Calculated properties

At the PBEsol (partly with r2SCAN force constants) + T-matrix and Boltzmann transport level, a substitutional Fe impurity at the Ga site (FeGa) in beta-Ga2O3 (C2/m) (Ga octahedral site, q=+1, 2 unpaired spins, no phonon scattering by free carriers, average over directions) (remark: the same calculation in r2SCAN missed its lab check on dopants that give free carriers; the defect's scattering is probably a little low; leaves out scattering by the defect's spin or reorientation; the change in the bonds probably reaches beyond the atoms calculated; sensitive to a small gap between the defect's levels) shows a defect density required to reduce the lattice thermal conductivity by 10% at 300 K of 2.1e+20 cm⁻³. According to PBEsol (partly with r2SCAN force constants) + T-matrix and Boltzmann transport, Ni at a substitutional site (NiC) in diamond (C) (q = +2, without phonon-carrier scattering) (remark: the same calculation in r2SCAN missed its lab check on dopants that give free carriers; from a small supercell, whose images affect the defect strongly) has a defect density required to reduce the lattice thermal conductivity by 10% at 300 K of 1.6e+18 cm⁻³ and a defect density required to reduce the lattice thermal conductivity by 50% at 300 K of 2.5e+19 cm⁻³.